Calculated properties

Ag (Fm-3m), Co on Ag's site
functional: RPBE
remark: the same calculation in PBEsol missed its lab check
one third of the trace of the isotropic elastic dipole tensor, Tr(P)/3 (positive if the defect expands the lattice): -2.7 eV

gaseous Hf(NMe2)2(OEt)⁻, singlet, anion of: bis(dimethylamido)(ethoxo)hafnium
functional: ωB97X-D3(BJ)
minimum center–ligand bond length r(Hf–N): 2.077 Å
largest Hf–N separation between centre and ligand: 2.088 Å
r(Hf-O): 1.958 Å
N–Hf–N angle: 107 °
smallest ∠(N–Hf–O): 113 °
∠(N–Hf–O)_max: 138 °

a-Si3N4 slab terminated by NH2 (4.3 nm⁻²) and NH (4.3 nm⁻²), reaction N-H* + HfCl4 → N-HfCl3* + HCl at a full inhibitor layer of butanal (bound by butanal → C4H8O*; 0.9 per nm²), 1.16 nm² periodic slab, gas held at 10 Pa
functional: transition-state theory on rev-vdW-DF2//r2SCAN+rVV10
remark: not checked against measurements; its edge-sharing tetrahedra may be unusually reactive; one patch of a glass that a learned potential made; the slab has a lower form; with estimated vibrations
E_a for desorption of the gaseous product (Arrhenius, 250 °C): 0.35 eV
base-10 logarithm of the product desorption rate constant in s⁻¹ at 250 °C: 12.4

unmodified ruthenium (0001), ordered monolayer of the alcohol C12H26O (R-OH → RO* + ½ H2, R = dodecyl)
functional: r2SCAN+rVV10 on rev-vdW-DF2 geometries
remark: this kind of calculation missed its lab check
molecular areal density of lowest energy per molecule (candidates 3.97, 4.54 and 5.29): 4.54 molecules/nm²